r²SCAN run on Cu₂Pt₃ (#83), neutral Cu vacancy defect (Vac_{Cu}), 30-atom supercell finished: average outward movement of the atoms coordinating the defect site = -0.024 Å, max. displacement of host atoms = 0.043 Å
r²SCAN run on AgF₂Ni (#166), (112̄0) surface, t_film = 8.7 Å finished: mean NN distance = 2.123 Å, vertical distance between the film's topmost and bottommost nuclei = 7.622 Å, minimum distance between any two atoms = 1.878 Å
r²SCAN run on S₆Se₂Sn₃Ti (#164), neutral S interstitial (Sᵢ), 36-atom simulation cell, with respect to the elemental phases (remark: doubtful: it includes the strain energy of another functional's geometry) finished: ΔE_f = 1.78 eV
PBEsol+D3 run on Al₂AsInSb₂ (#44), (100) surface, t_film = 10.8 Å finished: E_vac − E_CBM = 4.10 eV
PBEsol run on Pb₂STe (#166), neutral Pb-on-Te antisite (Pb_{Te}), 32-atom simulation cell, with respect to the elemental phases finished: ΔE_f = 2.32 eV
r²SCAN run on Sc6Au5Ag (Cmmm), (010) surface, 7.2 Å film finished: DOS within ~0.2 eV of E_F = 0.964 states/eV per atom
r²SCAN+SOC run on CaIn₃Pd₄Sr₂ (#21) finished: DOS within ~0.4 eV of E_F = 0.522 states/eV per atom
HSE06 run on Na₂NiO₂ (#36), Co-on-Ni substitution (Co_{Ni}), 1/6 substitution (remark: doubtful: the run may have ended in a false, metastable or unconverged electronic or spin state) finished: theoretical widest DOS gap near the Fermi level E_F = 3.468 eV, theoretical energy gap between occupied and unoccupied states = 3.468 eV, net spin magnetisation per cell = 1 μB, largest on-site spin moment = 1.008 μB
GAM run on Mo3Ir (Pm-3n), Re substituting for Ir, 1 in 8 finished: DOS within ~0.4 eV of E_F = 1.069 states/eV per atom
r²SCAN run on RbCrSe2 (R3m), neutral Se vacancy (site 2 of 2), 28-atom cell finished: net spin magnetisation per cell = 23 μB, largest on-site spin moment = 3.566 μB
r²SCAN run on CaNi₄Sb₂ (#136), neutral Ni vacancy defect (Vac_{Ni}), 28-atom simulation cell, with respect to the elemental phases finished: ΔE_f = 0.66 eV
r²SCAN+rVV10 run on CaP₂Sn₂ (#166) finished: volume = 24.3 Å^3/atom